Hf<sub>2</sub>TiN<sub>2</sub>O (I4/mmm) by DFT (PBE) => density of electronic states g(E) within roughly 0.2 eV on either side of the Fermi level 0.466 states/eV per atom
Cr3MnGaAl (P4mm) by r2SCAN meta-GGA => density of electronic states g(E) within roughly 0.2 eV on either side of the Fermi level 0.618 states/eV per atom
AlB2-type tungsten diboride by DFT-LDA => density of electronic states g(E) within roughly 0.2 eV on either side of the Fermi level 0.448 states/eV per atom, average electron speed at the Fermi level 7.521 10⁵ m/s, Voigt–Reuss–Hill shear modulus 170.9 GPa, Young's modulus (Voigt–Reuss–Hill average) 441.9 GPa, elastic tensor component C<sub>11</sub> 659.4 GPa, elastic tensor component C<sub>12</sub> 163.2 GPa
Ti<sub>3</sub>CN<sub>2</sub> (Immm), -1.2% (010) biaxial strain by r2SCAN meta-GGA => density of electronic states g(E) within roughly 0.2 eV on either side of the Fermi level 0.343 states/eV per atom, E<sub>strain</sub> 6.461 meV/atom, mean in-plane stress (negative in compression) -8.580 GPa